First-principles data

HgBi2Po4 in R-3m, #166
functional: r2SCAN with spin-orbit coupling
r2SCAN+SOC band gap: 0.00 eV
topologically nontrivial band gap (r2SCAN): 0.00 eV

Na2ZnPb in Cmcm, #63
functional: r2SCAN with spin-orbit coupling
r2SCAN+SOC band gap: 0.00 eV
topologically nontrivial band gap (r2SCAN): 0.00 eV

SrMg2Bi2 in P-3m1, #164
functional: r2SCAN with spin-orbit coupling
r2SCAN+SOC band gap: 0.59 eV
topologically nontrivial band gap (r2SCAN): 0.00 eV